## Cr1 V1, (010)-cut slab, around 10 Å thick, {110} surface in the parent cubic setting, substitutional W on the outermost Cr sites
r2SCAN meta-GGA results
work function: 5.2 eV

## Au1 Nb3 (space group Pm-3n)
WC results
density of states within about 0.4 eV of the Fermi level: 1.165 states/eV per atom